We ran HISS on copper replacing gold in Au2ZnGa2 (#194) (1 in 12) and found that its mean density of states in a window of roughly ±0.4 eV centred on EF is 0.301 states/eV per atom.

When phosphorus replacing nitrogen (next to 3 Ta and 3 Ti) in Ti2TaW2N5 (#156) (1 in 20) is calculated with r²SCAN+SOC, the mean density of states in a window of roughly ±0.4 eV centred on EF is 0.406 states/eV per atom.

We ran GGA-PBEsol on a neutral zinc vacancy in Zr2MnZn (#123) (32-atom cell) and found that its mean density of states in a window of roughly ±0.4 eV centred on EF is 0.949 states/eV per atom.

When chlorine replacing nitrogen (site 1 of 2) in Ti4AuN3 (#194) (4.17% Cl) is calculated with r²SCAN, the mean density of states in a window of roughly ±0.4 eV centred on EF is 0.455 states/eV per atom.

When Ti3VPd8 (#12) is calculated with r²SCAN, the mean density of states in a window of roughly ±0.4 eV centred on EF is 0.631 states/eV per atom, the spin polarization ratio near the Fermi energy is 2.23 %, the maximum local spin moment is 1.749 μ_B and the excess enthalpy over a mechanical mixture of Immm VPd2 and Immm TiPd2 is -5.337 meV atom⁻¹.

We ran LDA on NbCo2Cu (#225) and found that its mean density of states in a window of roughly ±0.4 eV centred on EF is 0.623 states/eV per atom.

We ran r²SCAN+D3(BJ) on a neutral carbon vacancy (site 1 of 2) in Ti3VC3 (#63) (28-atom cell) (remark: doubtful: the average over energy may be far from the value at the Fermi level itself, and can even change the other way) and found that its mean density of states in a window of roughly ±0.4 eV centred on EF is 0.451 states/eV per atom.

We ran r²SCAN on Sr6Ga9Al14Zn (#21) and found that its mean density of states in a window of roughly ±0.4 eV centred on EF is 0.227 states/eV per atom.

We ran r²SCAN+D3(BJ) on Ti substituting for V in 1T-VS2 (P-3m1) (1 in 9) and found that its mean density of states in a window of roughly ±0.4 eV centred on EF is 0.434 states/eV per atom, its spin polarization ratio near the Fermi energy is 71.30 %, its net spin magnetic moment per cell is 8.092 μ_B and its maximum local spin moment is 1.124 μ_B.

We ran TM on zirconium replacing gold in B11 TiAu (#129) (1 in 16) and found that its mean density of states in a window of roughly ±0.4 eV centred on EF is 0.722 states/eV per atom.

We ran rMS-RPBEl on a neutral tungsten vacancy in WMoRh2 (#25) (32-atom cell) and found that its mean density of states in a window of roughly ±0.4 eV centred on EF is 0.833 states/eV per atom.

We ran r²SCAN on nitrogen replacing oxygen (site 1 of 8) in Ti2TaNbO8 (#8) (1 in 32) and found that its mean density of states in a window of roughly ±0.4 eV centred on EF is 0.427 states/eV per atom.

When carbon replacing nitrogen in Np2NSb (#166) (14.3% C) is calculated with GGA-PBEsol, the mean density of states in a window of roughly ±0.4 eV centred on EF is 2.413 states/eV per atom, the spin polarization ratio near the Fermi energy is 70.81 %, the net spin magnetic moment per cell is 50.66 μ_B and the maximum local spin moment is 2.851 μ_B.

When Ni substituting for Co (next to 9 Co and 3 Ir) in IrCo2Ag (R-3m) (25% Ni) is calculated with r²SCAN, the mean density of states in a window of roughly ±0.4 eV centred on EF is 0.916 states/eV per atom, the spin polarization ratio near the Fermi energy is -44.07 %, the net spin magnetic moment per cell is 6.468 μ_B and the maximum local spin moment is 2.073 μ_B.

When MgHfPt2Bi2 (#122) is calculated with r²SCAN, the mean density of states in a window of roughly ±0.4 eV centred on EF is 0.097 states/eV per atom.

We ran r²SCAN on Hf5AlSn2 (#15) and found that its mean density of states in a window of roughly ±0.4 eV centred on EF is 0.758 states/eV per atom.